Crystal & Symmetry & System & Method & Remark & Result \\
\hline
MnZnSn & P4/nmm & - & HISS & not the ground state & mean atomic volume 19.7 Å^3/atom \\
Ba$_2$V$_2$Se$_2$OF$_2$ & I4/mmm & - & DFT-PBEsol & not the ground state; doubtful: it relaxed to a cell whose proportions differ from the given one's by over 8% & transverse elastic wave velocity in the polycrystal 2.772 km/s; Debye temperature from elastic constants 351.5 K \\
ScCuHfS$_4$ & Imma & - & DFT-PBEsol & - & mean atomic volume 19.4 Å^3/atom \\
La2PtS & R-3m & - & AM05 & - & average DOS within approximately ±0.2 eV of the Fermi level 0.716 states/eV per atom; mean carrier speed at the Fermi energy 2.577 10⁵ m/s \\
Ge$_3$C & R$\bar{3}$m & +2.4% biaxial strain in (0001), no Poisson relaxation & DFT-r2SCAN & without LO-TO splitting & highest optical phonon frequency at Γ 631 cm^-1 \\
monoclinic Ag$_2$CO$_3$ & - & under 12 GPa & DFT-PBEsol & without LO-TO splitting & highest optical phonon frequency at Γ 1564 cm^-1 \\
Sc$_2$SnO & R$\bar{3}$m & - & DFT-PBEsol & without LO-TO splitting & highest optical phonon frequency at Γ 429 cm^-1 \\
Al$_2$Tl$_2$SSe$_3$ & P3m1 & - & HSEsol & - & mean atomic volume 22.3 Å^3/atom \\
In$_6$P$_3$SbAs$_2$ & Cm & - & r2SCAN+D3(BJ)-ATM & - & E$_f$ -0.31 eV atom⁻¹ \\
Ir$_2$CoNi & C2/m & uniaxially strained by +0.75% along [100] & N12 & - & average DOS within approximately ±0.2 eV of the Fermi level 1.489 states/eV per atom; mean carrier speed at the Fermi energy 3.028 10⁵ m/s; near-E$_F$ spin polarization -11.17 %; maximum spin magnetic moment on a single atom 1.344 Bohr magnetons; E$_{strain}$ 0.808 meV atom⁻¹; tension-positive uniaxial stress 2.995 GPa \\
GaIn$_3$Sb$_3$As & Pmm2 & - & PET-MAD-S 1.6 (machine-learned potential) & - & mean atomic volume 31.6 Å^3/atom \\
1T-SnSe$_2$ & P$\bar{3}$m1 & sheared by +4.5% between the [11$\bar{2}$0] and [1$\bar{1}$00] axes & r2SCAN+D3(BJ) & - & E$_{strain}$ 6.794 meV atom⁻¹; shear stress τ 1.840 GPa \\
MgYPt$_2$Si$_2$ & P$\bar{3}$m1 & - & DFT-r2SCAN & - & average DOS within approximately ±0.2 eV of the Fermi level 0.348 states/eV per atom; Drude ħω_p (rms average over x, y and z) 5.448 eV; bare in-plane plasma frequency ω$_p$,ab 6.162 eV; unscreened plasma frequency along c 3.619 eV; bulk resistivity × MFP, directional mean 12.90 10⁻¹⁶ Ω m²; bulk resistivity × MFP, basal plane 10.54 10⁻¹⁶ Ω m² \\
W$_2$SnS$_3$Se$_3$ & Cm & - & r2SCAN+D3(BJ) & - & unit cell dimension a 17.96 Å; length of lattice vector b 3.349 Å; unit-cell edge length c 6.625 Å; volumetric mass density 7.202 g/cc; ⟨d$_{NN}$⟩ 2.492 Å; lattice angle β of the conventional cell 108.5 deg \\
HgZnS2 & I-42d & - & DFT-HSE06 & - & unit cell dimension a 5.688 Å; unit-cell edge length c 11.23 Å; volumetric mass density 6.034 g/cc; ⟨d$_{NN}$⟩ 2.406 Å; mean interatomic distance between sulfur and its 4 nearest neighbouring atoms 2.457 Å \\
La$_3$AuZn$_2$ & P4/mmm & - & DFT (LDA) & - & E$_f$ -0.43 eV atom⁻¹ \\
Fr$_2$ScInI$_6$ & Fm$\bar{3}$m & - & DFT-HSE06 & - & E$_f$ -1.42 eV atom⁻¹ \\
FeGa$_2$Si & P6$_3$/mmc & -3.6% biaxial strain in (0001), no Poisson relaxation & HISS & - & calculated electronic band gap 0.00 eV \\
PbGeSi$_4$ & P3m1 & - & DFT-HSE06 & - & bulk modulus B 73 GPa \\
CuAgSn2N2O2 & Pm & on the lattice of CuAgGe2N2O2 & PBEsol+D3(BJ) & - & average DOS within approximately ±0.2 eV of the Fermi level 0.083 states/eV per atom \\
IrCo$_2$Al$_2$Ga & I4/mmm & - & DFT-HSE06 & - & calculated electronic band gap 0.00 eV \\
ZnSbAs & P3m1 & - & mBEEF & - & average DOS within approximately ±0.2 eV of the Fermi level 0.361 states/eV per atom; mean carrier speed at the Fermi energy 9.538 10⁵ m/s \\
W$_3$Fe$_5$ & P4/mmm & under 4.5 GPa & DFT (LDA) & - & net magnetic moment μ 0.99 μB per atom \\
Cd$_4$Se$_3$S & P$\bar{4}$3m & - & Stillinger-Weber (force field) & - & mixing energy relative to CdS and CdSe in the F$\bar{4}$3m structure 3.546 meV atom⁻¹ \\